Simulation summary

NbV₅C₃ [C2/m] / DFT-r2SCAN / 4d-projected electron count per Nb site in the occupied bands 4.2 / barycentre of the filled part of the Nb 4d band referenced to the Fermi energy -3.15 eV / 3d-projected electron count per V site in the occupied bands 3.8 / barycentre of the filled part of the V 3d band referenced to the Fermi energy -2.35 eV / 2p-projected electron count per C site in the occupied bands 3.3 / barycentre of the filled part of the C 2p band referenced to the Fermi energy -4.55 eV
Rb₂PtH₄ [P4₂/mnm] / DFT-r2SCAN / 4p-projected electron count per Rb site in the occupied bands 6.0 / centre of gravity of the occupied Rb 4p states with respect to the top of the valence band -9.81 eV / 5d-projected electron count per Pt site in the occupied bands 9.1 / centre of gravity of the occupied Pt 5d states with respect to the top of the valence band -0.81 eV / 1s-projected electron count per H site in the occupied bands 1.3 / centre of gravity of the occupied H 1s states with respect to the top of the valence band -1.90 eV
Sc₂O₂(SeO₃) [P2₁/c] / DFT-r2SCAN / 3d-projected electron count per Sc site in the occupied bands 1.2 / centre of gravity of the occupied Sc 3d states with respect to the top of the valence band -2.12 eV / 4p-projected electron count per Se site in the occupied bands 2.1 / centre of gravity of the occupied Se 4p states with respect to the top of the valence band -4.75 eV / 2p-projected electron count per O site in the occupied bands 4.9 / centre of gravity of the occupied O 2p states with respect to the top of the valence band -2.02 eV
Sc2RuGe2 [C2/m] / DFT-r2SCAN / 3d-projected electron count per Sc site in the occupied bands 1.8 / barycentre of the filled part of the Sc 3d band referenced to the Fermi energy -2.00 eV / 4d-projected electron count per Ru site in the occupied bands 7.5 / barycentre of the filled part of the Ru 4d band referenced to the Fermi energy -2.49 eV / 4s-projected electron count per Ge site in the occupied bands 1.4 / barycentre of the filled part of the Ge 4s band referenced to the Fermi energy -9.20 eV
LiMnNiGe [F4̄3m] / DFT-r2SCAN / 3d-projected electron count per Mn site in the occupied bands 5.7 / barycentre of the filled part of the Mn 3d band referenced to the Fermi energy -2.93 eV / 3d-projected electron count per Ni site in the occupied bands 8.9 / barycentre of the filled part of the Ni 3d band referenced to the Fermi energy -2.20 eV / 4s-projected electron count per Ge site in the occupied bands 1.5 / barycentre of the filled part of the Ge 4s band referenced to the Fermi energy -9.43 eV
Y₂Pt₄AuGe₃ [P4̄m2] / DFT-r2SCAN / 4d-projected electron count per Y site in the occupied bands 2.0 / barycentre of the filled part of the Y 4d band referenced to the Fermi energy -3.09 eV / 5d-projected electron count per Pt site in the occupied bands 9.0 / barycentre of the filled part of the Pt 5d band referenced to the Fermi energy -4.04 eV / 5d-projected electron count per Au site in the occupied bands 9.6 / barycentre of the filled part of the Au 5d band referenced to the Fermi energy -4.79 eV
Ca2UMoO6 [R3] / r2SCAN+U / 6d-projected electron count per U site in the occupied bands 1.7 / centre of gravity of the occupied U 6d states with respect to the top of the valence band -4.50 eV / 5f-projected electron count per U site in the occupied bands 2.6 / centre of gravity of the occupied U 5f states with respect to the top of the valence band -1.89 eV / 4d-projected electron count per Mo site in the occupied bands 4.1 / centre of gravity of the occupied Mo 4d states with respect to the top of the valence band -2.76 eV
GeRuSe [Pmn2₁] / DFT-r2SCAN / 4s-projected electron count per Ge site in the occupied bands 1.5 / centre of gravity of the occupied Ge 4s states with respect to the top of the valence band -7.87 eV / 4p-projected electron count per Ge site in the occupied bands 2.5 / centre of gravity of the occupied Ge 4p states with respect to the top of the valence band -2.78 eV / 4d-projected electron count per Ru site in the occupied bands 7.3 / centre of gravity of the occupied Ru 4d states with respect to the top of the valence band -2.06 eV
K₄Sr(CN₂)₃ [Im3̄m] / DFT-r2SCAN / 3p-projected electron count per K site in the occupied bands 6.0 / centre of gravity of the occupied K 3p states with respect to the top of the valence band -12.80 eV / 2p-projected electron count per C site in the occupied bands 2.0 / centre of gravity of the occupied C 2p states with respect to the top of the valence band -4.32 eV / 2p-projected electron count per N site in the occupied bands 4.1 / centre of gravity of the occupied N 2p states with respect to the top of the valence band -2.59 eV
PuNiGa [P6̄2m] / DFT-r2SCAN / 4s-projected electron count per Ga site in the occupied bands 1.0 / barycentre of the filled part of the Ga 4s band referenced to the Fermi energy -6.59 eV / 4p-projected electron count per Ga site in the occupied bands 2.0 / barycentre of the filled part of the Ga 4p band referenced to the Fermi energy -2.77 eV
Y₂ScNi₉ [R3̄m] / DFT-r2SCAN / 4d-projected electron count per Y site in the occupied bands 2.4 / barycentre of the filled part of the Y 4d band referenced to the Fermi energy -2.64 eV / 3d-projected electron count per Sc site in the occupied bands 1.8 / barycentre of the filled part of the Sc 3d band referenced to the Fermi energy -2.41 eV / 3d-projected electron count per Ni site in the occupied bands 8.8 / barycentre of the filled part of the Ni 3d band referenced to the Fermi energy -2.04 eV
Pb₂In(PO₄)(P₂O₇) [P2₁/c] / DFT-r2SCAN / 5p-projected electron count per In site in the occupied bands 0.8 / centre of gravity of the occupied In 5p states with respect to the top of the valence band -4.99 eV / 3p-projected electron count per P site in the occupied bands 1.1 / centre of gravity of the occupied P 3p states with respect to the top of the valence band -5.10 eV / 2p-projected electron count per O site in the occupied bands 5.0 / centre of gravity of the occupied O 2p states with respect to the top of the valence band -2.83 eV
Na₂MgAlF₇ [Imma] / DFT-r2SCAN / 3p-projected electron count per Al site in the occupied bands 0.5 / centre of gravity of the occupied Al 3p states with respect to the top of the valence band -2.81 eV / 2p-projected electron count per F site in the occupied bands 5.8 / centre of gravity of the occupied F 2p states with respect to the top of the valence band -1.39 eV
LiScGe₂O₆ [P2₁/c] / DFT-r2SCAN / 3d-projected electron count per Sc site in the occupied bands 1.2 / centre of gravity of the occupied Sc 3d states with respect to the top of the valence band -2.42 eV / 4s-projected electron count per Ge site in the occupied bands 0.5 / centre of gravity of the occupied Ge 4s states with respect to the top of the valence band -6.93 eV / 4p-projected electron count per Ge site in the occupied bands 1.0 / centre of gravity of the occupied Ge 4p states with respect to the top of the valence band -3.77 eV
SrAcGa₃ [Cmcm] / DFT-r2SCAN / 4p-projected electron count per Ga site in the occupied bands 2.4 / barycentre of the filled part of the Ga 4p band referenced to the Fermi energy -1.98 eV
ScRuPdZn [Pmmm] / DFT-r2SCAN / 3d-projected electron count per Sc site in the occupied bands 1.9 / barycentre of the filled part of the Sc 3d band referenced to the Fermi energy -2.47 eV / 4d-projected electron count per Ru site in the occupied bands 7.7 / barycentre of the filled part of the Ru 4d band referenced to the Fermi energy -1.68 eV / 4d-projected electron count per Pd site in the occupied bands 9.4 / barycentre of the filled part of the Pd 4d band referenced to the Fermi energy -3.44 eV